DFT results

| compound | functional | remark | result |
|---|---|---|---|
| cubic aluminum (111)/tetragonal KInTe2 (100) junction | r²SCAN+rVV10 | - | shortest film–substrate distance 2.77 Å; interface dipole Δ -0.0835 eV |
| tetragonal titanium aluminide (110)/tetragonal cadmium diarsenide (100) junction, lattice match 3 | r²SCAN+rVV10 | this method failed a lab check: work of separation | W_sep 1.92 J/m² |
| tetragonal Ba2ZrS4 (001)/tetragonal AgIn5Se8 (001) junction | r²SCAN+rVV10 | - | W_sep 0.483 J/m²; shortest film–substrate distance 2.41 Å; interface dipole Δ -0.799 eV |
| Fe2P-type Pd2Si | r2SCAN | - | modulus of rigidity (G) 53 GPa; elastic modulus (E) 146 GPa |